CaMn2As2 [P-3m1], +1% biaxial strain in the (0001) plane
functional: rSCAN
net magnetic moment μ: 0.00 μ_B/atom

MoTaS₃Se [P6̄m2], same cell size and shape as MoReS₃Se
functional: PBE+D3(BJ)
net magnetic moment μ: 0.04 μ_B/atom

CeB₃C₃ [R3m], +3% equibiaxial strain in (0001)
functional: r2SCAN
net magnetic moment μ: 0.11 μ_B/atom

Sr2CoMoO6 [Fm-3m], at 2 GPa
functional: PBEsol
remark: doubtful
net magnetic moment μ: 0.30 μ_B/atom

Ti3ReS8 [P-6m2], on the lattice of Mo3ReS8
functional: PBE+D3(BJ)
net magnetic moment μ: 0.01 μ_B/atom

SbFeO₃ [R3m]
functional: PBEsol
remark: not the ground state
net magnetic moment μ: 0.67 μ_B/atom

Mn₃NiV₈O₁₆ [Cm]
functional: r2SCAN
net magnetic moment μ: 0.11 μ_B/atom

Mo₄GaTe₈ [F4̄3m]
functional: PBE
net magnetic moment μ: 0.07 μ_B/atom